Simulation summary

AlH₃(N(CH₃)₃)* → AlH₂(N(CH₃)₃)* + H* on Ru(0001) precovered with 9.8 O per nm², 1.02 nm² cell / rev-vdW-DF2 (remark: this method missed its lab check on clean surfaces' barriers; the layer rearranges into a higher form than its reference, and a lower one may exist; any barrier to entering the layer is left out) / apparent activation energy relative to the gas-phase reactant -3.07 eV
SiH₃N(CH₃)₂* → N(CH₃)₂* + SiH₃* on Mo-precovered, Si-terminated Mo₃Si(110) (17.7 Mo/nm²), 1.35 nm² cell / optB88-vdW//rev-vdW-DF2 (remark: the same calculation in rev-vdW-DF2 missed its lab check on clean surfaces' barriers; further bonds break past the saddle) / apparent activation energy relative to the gas-phase reactant -3.19 eV / transition-state energy relative to that on the clean surface, both referenced to the gas phase -2.61 eV